{"compound": "monolayer MoTe2 on TaSe2", "method": "r2SCAN+rVV10 with HSE06 band edges", "remark": "this method failed a lab check: a barrier's change between two contacts, against spectra", "Schottky barrier height for electrons [eV]": 1.35, "Schottky barrier height for holes [eV]": 0.0255}